DFT results

compound  symmetry  case  method  result
orthorhombic ordered Cd₀.₂₅Zn₀.₇₅S  No. 38  -1.6% biaxial strain in the (001) plane  r2SCAN  distance from cadmium to the furthest atom in its first coordination sphere 2.488 angstrom; out-of-plane strain normal to (001) 1.995 %
InGaNAs  R3m  -2% biaxial strain in the (0001) plane  r2SCAN  wavenumber of the lowest-lying optical phonon at the Brillouin zone centre (negative if imaginary) 33.25 cm⁻¹